Within r2SCAN meta-GGA, PtZrSi in Pnma, No. 62 is found to have a shear modulus of 109 GPa and a Young's modulus of 275 GPa. Within r2SCAN meta-GGA, AlF3 in P2_1/m, No. 11 is found to have a shear modulus of 48 GPa and a Young's modulus of 104 GPa. Within r2SCAN meta-GGA, Cu10MnPdP4O16 in P1, No. 1 is found to have a shear modulus of 23 GPa and a Young's modulus of 62 GPa. Within r2SCAN meta-GGA, LuRh in Pm-3m is found to have a shear modulus of 53 GPa and a Young's modulus of 140 GPa. Mg10Cd4SnTe16 in Pma2 was studied in r2SCAN+rVV10, where its shear modulus equals 13 GPa and its Young's modulus equals 34 GPa. Within r2SCAN+rVV10, HfMgLu2Te6 in P-31m, No. 162 is found to have a shear modulus of 21 GPa and a Young's modulus of 53 GPa. Within r2SCAN+U, Mn8Sb16O33 in P1, No. 1 is found to have a shear modulus of 22 GPa and a Young's modulus of 57 GPa. CoV3N4 in P63/mmc was studied in r2SCAN meta-GGA, where its shear modulus equals 209 GPa and its Young's modulus equals 509 GPa. Within r2SCAN+rVV10, TcKO4 in Pbcn, No. 60 is found to have a shear modulus of 10 GPa and a Young's modulus of 26 GPa. Mg2TeSe in I-42d, No. 122 was studied in r2SCAN+rVV10, where its shear modulus equals 15 GPa and its Young's modulus equals 41 GPa. Within r2SCAN+rVV10, Fe2ThP2 in Pnma, No. 62 is found to have a shear modulus of 126 GPa and a Young's modulus of 310 GPa. Li6Be2O5 in C2 was studied in r2SCAN meta-GGA, where its shear modulus equals 64 GPa and its Young's modulus equals 157 GPa. NbTaTiC3 in Imm2, No. 44 was studied in r2SCAN meta-GGA, where its shear modulus equals 222 GPa and its Young's modulus equals 537 GPa. TiMgN2 in R-3m, No. 166 was studied in r2SCAN meta-GGA, where its shear modulus equals 170 GPa and its Young's modulus equals 405 GPa. Within r2SCAN meta-GGA, PtSrO3 in Pnma, No. 62 is found to have a shear modulus of 68 GPa and a Young's modulus of 181 GPa. Within r2SCAN meta-GGA, AlZn in R-3m, No. 166 is found to have a shear modulus of 36 GPa and a Young's modulus of 95 GPa.